The Tc(Si) defect in low quartz (SiO2) (charge +2, spin 1/2, about C2 symmetry, nucleus: O with 2 Si at 1.58 to 1.62 Å, 3.91 Å from the atom with the most spin, mean of 2 alike) was studied in DFT-HSE06, where its principal ¹⁷O hyperfine value (smallest in size) equals 0.00 MHz, its principal ¹⁷O hyperfine value (middle in size) equals 0.14 MHz, its principal ¹⁷O hyperfine value (largest in size) equals -1.53 MHz and its core-polarization part of the isotropic ¹⁷O hyperfine coupling equals 0.23 MHz.
Within DFT-HSE06, a nearest-neighbor Sn(Hf)–H(i) pair in monoclinic HfO2 (space group P2_1/c) (charge 0, spin 1/2, about C1 symmetry, nucleus: O with 3 Hf at 2.12 to 2.20 Å and 1 Sn at 2.24 Å, 2.24 Å from the atom with the most spin) (remark: this charge is never the stable one) is found to have a principal ¹⁷O hyperfine value (smallest in size) of -92.3 MHz, a principal ¹⁷O hyperfine value (middle in size) of -92.8 MHz, a principal ¹⁷O hyperfine value (largest in size) of -132 MHz and a core-polarization part of the isotropic ¹⁷O hyperfine coupling of 9.43 MHz.
The Cu(Al) defect in α-Al2O3 (charge +1, spin 1/2, about C1 symmetry, nucleus: O with 1 Cu at 1.86 Å and 3 Al at 1.90 to 2.05 Å, 1.86 Å from the atom with the most spin) was studied in DFT-HSE06, where its principal ¹⁷O hyperfine value (smallest in size) equals 3.70 MHz, its principal ¹⁷O hyperfine value (middle in size) equals -11.4 MHz, its principal ¹⁷O hyperfine value (largest in size) equals -14.4 MHz and its core-polarization part of the isotropic ¹⁷O hyperfine coupling equals -4.50 MHz.
Within DFT-HSE06, a vacancy of Zn next to interstitial H in InGaZnO4 (space group P2/m) (Ga and Zn ordered in rows, charge 0, spin 1/2, about C1 symmetry, nucleus: O with 1 Ga at 1.94 Å and 3 In at 2.21 to 2.23 Å, 2.67 Å from the atom with the most spin) (remark: this charge is never the stable one) is found to have a principal ¹⁷O hyperfine value (smallest in size) of 1.46 MHz, a principal ¹⁷O hyperfine value (middle in size) of 1.53 MHz, a principal ¹⁷O hyperfine value (largest in size) of -20.1 MHz and a core-polarization part of the isotropic ¹⁷O hyperfine coupling of 5.88 MHz.
The Ru(Zn) defect in B4 ZnO (charge +3, spin 1/2, about Cs symmetry, nucleus: O with 1 Ru at 1.84 Å and 3 Zn at 2.12 to 2.17 Å, 1.84 Å from the atom with the most spin, mean of 2 alike) was studied in DFT-HSE06, where its principal ¹⁷O hyperfine value (smallest in size) equals 2.33 MHz, its principal ¹⁷O hyperfine value (middle in size) equals 6.21 MHz, its principal ¹⁷O hyperfine value (largest in size) equals -16.5 MHz and its core-polarization part of the isotropic ¹⁷O hyperfine coupling equals 0.97 MHz.
Within DFT-HSE06, the Mg(Hf) defect in HfZrO4 (space group Pc) (polar orthorhombic phase, Hf and Zr in alternate (001) planes, charge -1, spin 1/2, about C1 symmetry, nucleus: O with 1 Mg at 2.11 Å, 1 Hf at 2.26 Å and 1 Zr at 2.28 Å, with the most spin) is found to have a principal ¹⁷O hyperfine value (smallest in size) of 78.7 MHz, a principal ¹⁷O hyperfine value (middle in size) of 80.0 MHz, a principal ¹⁷O hyperfine value (largest in size) of -299 MHz and a core-polarization part of the isotropic ¹⁷O hyperfine coupling of 108 MHz.
Within DFT-HSE06, the Al(Ti) defect in rutile TiO2 (space group P4_2/mnm) (charge +1, spin 1, about Cs symmetry, nucleus: O with 2 Ti at 1.87 to 2.06 Å and 1 Al at 1.92 Å, 2.66 Å from the atom with the most spin) is found to have a principal ¹⁷O hyperfine value (smallest in size) of -1.31 MHz, a principal ¹⁷O hyperfine value (middle in size) of -8.76 MHz, a principal ¹⁷O hyperfine value (largest in size) of -9.80 MHz and a core-polarization part of the isotropic ¹⁷O hyperfine coupling of 4.19 MHz.